With r²SCAN-D4//ωB97X-D3(BJ), we obtain for the gas-phase dissociative electron attachment e⁻ + WCl5(OtBu) → WCl4(OtBu) + Cl⁻ (remark: not checked against measurements) a 0 K thermochemical limit for the reaction of -0.92 eV.
Calculations on the gas-phase ion-pair formation e⁻ + Hdmamp → CH3C(CH2)(CH3)OH⁻ + NMe2⁺ (rearranged) + e⁻ (parent molecule: 1-dimethylamino-2-methyl-2-propanol) with CCSD(T)//ωB97X-D3(BJ) (remark: not checked against measurements) yield a 0 K thermochemical limit for the reaction of 8.49 eV.